First-principles data

RbTlRe<sub>2</sub>O<sub>8</sub> [P-3m1] / r2SCAN+rVV10 / Re–O nearest-neighbor distance: 1.73 Å / Tl–O nearest-neighbor distance: 2.78 Å / Rb–O nearest-neighbor distance: 2.89 Å
ZrNi<sub>2</sub>Pt [Cmcm] / r2SCAN meta-GGA / Ni–Pt nearest-neighbor distance: 2.57 Å / Zr–Ni nearest-neighbor distance: 2.65 Å